Calculated properties

We ran GGA-PBEsol on a (0001)-oriented film of W3Ti2 (about 9 Å thick ({111} on the underlying cubic axes), with Ge for the outermost Ti) and found that its density of electronic states g(E) within roughly 0.2 eV on either side of the Fermi level is 0.893 states/eV per atom. When CuAuCaGe2 (I-4m2) is calculated with LDA, the density of electronic states g(E) within roughly 0.2 eV on either side of the Fermi level is 0.305 states/eV per atom. We ran GGA-PBEsol on the GaZn2Hf2 (100) surface (Cmmm) (10.5 Å film) and found that its density of electronic states g(E) within roughly 0.2 eV on either side of the Fermi level is 0.815 states/eV per atom. We ran LDA on InCuPdTi (F-43m) and found that its density of electronic states g(E) within roughly 0.2 eV on either side of the Fermi level is 0.515 states/eV per atom and its mean Fermi speed is 3.274 10⁵ m/s. We ran r²SCAN+D3(BJ)-ATM on the VNbC (010) surface (C2/m) (4.5 Å film) and found that its density of electronic states g(E) within roughly 0.2 eV on either side of the Fermi level is 0.670 states/eV per atom. We ran r²SCAN+D3(BJ) on a nanosheet of NiIrSe4 (C2/m) (3 layers) and found that its density of electronic states g(E) within roughly 0.2 eV on either side of the Fermi level is 0.513 states/eV per atom. We ran BEEF-vdW on InCuLa (P-62m) and found that its density of electronic states g(E) within roughly 0.2 eV on either side of the Fermi level is 0.667 states/eV per atom. We ran GAM on the SnNi2Ti2 (100) surface (P4_2/mnm) (13.5 Å film) and found that its density of electronic states g(E) within roughly 0.2 eV on either side of the Fermi level is 0.806 states/eV per atom. We ran optB88-vdW on the Ti2TaC3 (11-20) surface (P-3m1) (9.2 Å film) and found that its density of electronic states g(E) within roughly 0.2 eV on either side of the Fermi level is 0.415 states/eV per atom. When a sheet of TaPtSe3Te (Cm) (1 layer) is calculated with MS0, the density of electronic states g(E) within roughly 0.2 eV on either side of the Fermi level is 0.581 states/eV per atom. When the HfPo (001) surface (Fm-3m) (11.9 Å film) is calculated with r²SCAN, the density of electronic states g(E) within roughly 0.2 eV on either side of the Fermi level is 1.041 states/eV per atom. When a (110)-oriented film of Al3Cu4W (about 8 Å thick, with Pt for the outermost Al) is calculated with r²SCAN, the density of electronic states g(E) within roughly 0.2 eV on either side of the Fermi level is 0.453 states/eV per atom.